Computed values

α-quartz germanium dioxide by r²SCAN => max. phonon frequency 965 cm⁻¹, maximum longitudinal phonon frequency at the Gamma point 965 cm⁻¹, average phonon wavenumber 429 cm⁻¹, ΘD from the first moment of the phonon DOS 822 K, largest phonon band gap 236 cm⁻¹, zero-point vibrational energy (ZPVE) 79.7 meV atom⁻¹; vs experiment: GeO2 (amorphous): Debye temperature = 309 K (low-temperature limit)
WCa2SrN4 in Pmn21 by r²SCAN => max. phonon frequency 902 cm⁻¹, maximum longitudinal phonon frequency at the Gamma point 894 cm⁻¹, average phonon wavenumber 344 cm⁻¹, ΘD from the first moment of the phonon DOS 660 K, largest phonon band gap 136 cm⁻¹, zero-point vibrational energy (ZPVE) 63.9 meV atom⁻¹
ThK5F9 in Cmc21 by r²SCAN => max. phonon frequency 467 cm⁻¹, maximum longitudinal phonon frequency at the Gamma point 465 cm⁻¹, average phonon wavenumber 189 cm⁻¹, ΘD from the first moment of the phonon DOS 363 K, largest phonon band gap 39 cm⁻¹, zero-point vibrational energy (ZPVE) 35.2 meV atom⁻¹
Al5Ni2La in Immm by r²SCAN => max. phonon frequency 449 cm⁻¹, average phonon wavenumber 227 cm⁻¹, ΘD from the first moment of the phonon DOS 436 K, largest phonon band gap 54 cm⁻¹, zero-point vibrational energy (ZPVE) 42.3 meV atom⁻¹, heat capacity per unit mass at constant volume and 298 K 0.456 J g⁻¹ K⁻¹
K2SiAs2 in Ibam by r2SCAN+rVV10 => max. phonon frequency 425 cm⁻¹, average phonon wavenumber 165 cm⁻¹, ΘD from the first moment of the phonon DOS 317 K, largest phonon band gap 99 cm⁻¹, zero-point vibrational energy (ZPVE) 30.7 meV atom⁻¹, heat capacity per unit mass at constant volume and 298 K 0.453 J g⁻¹ K⁻¹
La5Nb2O12 in C2/m by r²SCAN => max. phonon frequency 719 cm⁻¹, average phonon wavenumber 298 cm⁻¹, ΘD from the first moment of the phonon DOS 571 K, largest phonon band gap 0 cm⁻¹, zero-point vibrational energy (ZPVE) 55.4 meV atom⁻¹, heat capacity per unit mass at constant volume and 298 K 0.364 J g⁻¹ K⁻¹
CuC6H8O4·2H2O in P-1 by r2SCAN+rVV10 => max. phonon frequency 3244 cm⁻¹, maximum longitudinal phonon frequency at the Gamma point 3230 cm⁻¹, average phonon wavenumber 1139 cm⁻¹, ΘD from the first moment of the phonon DOS 2184 K, largest phonon band gap 1248 cm⁻¹, zero-point vibrational energy (ZPVE) 211.7 meV atom⁻¹
A15 BiNb3 by r²SCAN => max. phonon frequency 237 cm⁻¹, average phonon wavenumber 157 cm⁻¹, ΘD from the first moment of the phonon DOS 301 K, largest phonon band gap 0 cm⁻¹, zero-point vibrational energy (ZPVE) 29.1 meV atom⁻¹, heat capacity per unit mass at constant volume and 298 K 0.194 J g⁻¹ K⁻¹
CrMn2Se6 in C2/m by r2SCAN+rVV10 => max. phonon frequency 292 cm⁻¹, average phonon wavenumber 166 cm⁻¹, ΘD from the first moment of the phonon DOS 318 K, largest phonon band gap 27 cm⁻¹, zero-point vibrational energy (ZPVE) 30.8 meV atom⁻¹, heat capacity per unit mass at constant volume and 298 K 0.332 J g⁻¹ K⁻¹
FeAg2F5 in Immm by r2SCAN+U => max. phonon frequency 575 cm⁻¹, maximum longitudinal phonon frequency at the Gamma point 565 cm⁻¹, average phonon wavenumber 221 cm⁻¹, ΘD from the first moment of the phonon DOS 423 K, largest phonon band gap 0 cm⁻¹, zero-point vibrational energy (ZPVE) 41.1 meV atom⁻¹
Cr11K3S18 in C2/m by r²SCAN => max. phonon frequency 399 cm⁻¹, maximum longitudinal phonon frequency at the Gamma point 395 cm⁻¹, average phonon wavenumber 237 cm⁻¹, ΘD from the first moment of the phonon DOS 456 K, largest phonon band gap 0 cm⁻¹, zero-point vibrational energy (ZPVE) 44.2 meV atom⁻¹
Sr4BaS5 in Immm by r2SCAN+rVV10 => max. phonon frequency 289 cm⁻¹, maximum longitudinal phonon frequency at the Gamma point 289 cm⁻¹, average phonon wavenumber 156 cm⁻¹, ΘD from the first moment of the phonon DOS 299 K, largest phonon band gap 0 cm⁻¹, zero-point vibrational energy (ZPVE) 29.0 meV atom⁻¹
BaSiO3 in C2/c by r²SCAN => max. phonon frequency 1119 cm⁻¹, average phonon wavenumber 418 cm⁻¹, ΘD from the first moment of the phonon DOS 802 K, largest phonon band gap 168 cm⁻¹, zero-point vibrational energy (ZPVE) 77.7 meV atom⁻¹, heat capacity per unit mass at constant volume and 298 K 0.414 J g⁻¹ K⁻¹
Cu2Te2O5Br2 in P-4 by r²SCAN => max. phonon frequency 768 cm⁻¹, maximum longitudinal phonon frequency at the Gamma point 762 cm⁻¹, average phonon wavenumber 277 cm⁻¹, ΘD from the first moment of the phonon DOS 531 K, largest phonon band gap 97 cm⁻¹, zero-point vibrational energy (ZPVE) 51.5 meV atom⁻¹
Fe2Mn3Si3 in P63/mcm by r²SCAN => max. phonon frequency 429 cm⁻¹, average phonon wavenumber 256 cm⁻¹, ΘD from the first moment of the phonon DOS 491 K, largest phonon band gap 14 cm⁻¹, zero-point vibrational energy (ZPVE) 47.6 meV atom⁻¹, heat capacity per unit mass at constant volume and 298 K 0.482 J g⁻¹ K⁻¹
RuRhSr2O6 in R-3 by r²SCAN (remark: may be too low, without LO-TO splitting) => max. phonon frequency 709 cm⁻¹
RuCuF7 in Imma by r²SCAN => max. phonon frequency 740 cm⁻¹, maximum longitudinal phonon frequency at the Gamma point 740 cm⁻¹, average phonon wavenumber 298 cm⁻¹, ΘD from the first moment of the phonon DOS 571 K, largest phonon band gap 87 cm⁻¹, zero-point vibrational energy (ZPVE) 55.4 meV atom⁻¹
SrCaAg2As2 in P-3m1 by r²SCAN (remark: may be too low, without LO-TO splitting) => max. phonon frequency 215 cm⁻¹
manganese tetraborate in Cmcm by r2SCAN+U => max. phonon frequency 1343 cm⁻¹, maximum longitudinal phonon frequency at the Gamma point 1343 cm⁻¹, average phonon wavenumber 650 cm⁻¹, ΘD from the first moment of the phonon DOS 1246 K, largest phonon band gap 0 cm⁻¹, zero-point vibrational energy (ZPVE) 120.8 meV atom⁻¹
Ni5Fe in Cmmm by r²SCAN => max. phonon frequency 301 cm⁻¹, average phonon wavenumber 212 cm⁻¹, ΘD from the first moment of the phonon DOS 407 K, largest phonon band gap 0 cm⁻¹, zero-point vibrational energy (ZPVE) 39.5 meV atom⁻¹, heat capacity per unit mass at constant volume and 298 K 0.391 J g⁻¹ K⁻¹
monoclinic double perovskite HfMgLa2O6 by r²SCAN => max. phonon frequency 695 cm⁻¹, average phonon wavenumber 311 cm⁻¹, ΘD from the first moment of the phonon DOS 596 K, largest phonon band gap 54 cm⁻¹, zero-point vibrational energy (ZPVE) 57.8 meV atom⁻¹, heat capacity per unit mass at constant volume and 298 K 0.350 J g⁻¹ K⁻¹
Ca(ClO2)2 in Ccce by r2SCAN+rVV10 => max. phonon frequency 891 cm⁻¹, maximum longitudinal phonon frequency at the Gamma point 891 cm⁻¹, average phonon wavenumber 342 cm⁻¹, ΘD from the first moment of the phonon DOS 656 K, largest phonon band gap 398 cm⁻¹, zero-point vibrational energy (ZPVE) 63.6 meV atom⁻¹
eta-manganese(II) nitride by r²SCAN => max. phonon frequency 640 cm⁻¹, average phonon wavenumber 312 cm⁻¹, ΘD from the first moment of the phonon DOS 598 K, largest phonon band gap 87 cm⁻¹, zero-point vibrational energy (ZPVE) 58.0 meV atom⁻¹, heat capacity per unit mass at constant volume and 298 K 0.526 J g⁻¹ K⁻¹
Nd2CoPtO6 in P21/c by r2SCAN+U => max. phonon frequency 642 cm⁻¹, maximum longitudinal phonon frequency at the Gamma point 633 cm⁻¹, average phonon wavenumber 319 cm⁻¹, ΘD from the first moment of the phonon DOS 612 K, largest phonon band gap 13 cm⁻¹, zero-point vibrational energy (ZPVE) 59.4 meV atom⁻¹
Ac2CeRb3S6 in C2/m by r2SCAN+rVV10 => max. phonon frequency 269 cm⁻¹, maximum longitudinal phonon frequency at the Gamma point 269 cm⁻¹, average phonon wavenumber 140 cm⁻¹, ΘD from the first moment of the phonon DOS 269 K, largest phonon band gap 34 cm⁻¹, zero-point vibrational energy (ZPVE) 26.1 meV atom⁻¹
Cu2GeS3 in P31m by r²SCAN => max. phonon frequency 381 cm⁻¹
AlIn2As3 in I-4m2 by r2SCAN+rVV10 => max. phonon frequency 362 cm⁻¹, maximum longitudinal phonon frequency at the Gamma point 362 cm⁻¹, average phonon wavenumber 177 cm⁻¹, ΘD from the first moment of the phonon DOS 339 K, largest phonon band gap 51 cm⁻¹, zero-point vibrational energy (ZPVE) 32.8 meV atom⁻¹
calcium triphosphide in P-1 by r²SCAN (remark: may be too low, without LO-TO splitting) => max. phonon frequency 465 cm⁻¹
BaZrSi3O9 in P-6c2 by r²SCAN => max. phonon frequency 1120 cm⁻¹, average phonon wavenumber 471 cm⁻¹, ΘD from the first moment of the phonon DOS 903 K, largest phonon band gap 120 cm⁻¹, zero-point vibrational energy (ZPVE) 87.6 meV atom⁻¹, heat capacity per unit mass at constant volume and 298 K 0.507 J g⁻¹ K⁻¹
Pd4SrO8 in R-3m by r²SCAN (remark: may be too low, without LO-TO splitting) => max. phonon frequency 594 cm⁻¹
NbGe2 in P6222 by r²SCAN => max. phonon frequency 273 cm⁻¹, average phonon wavenumber 178 cm⁻¹, ΘD from the first moment of the phonon DOS 342 K, largest phonon band gap 0 cm⁻¹, zero-point vibrational energy (ZPVE) 33.1 meV atom⁻¹, heat capacity per unit mass at constant volume and 298 K 0.294 J g⁻¹ K⁻¹
mercury selenide in Pnma by r2SCAN+rVV10 => max. phonon frequency 197 cm⁻¹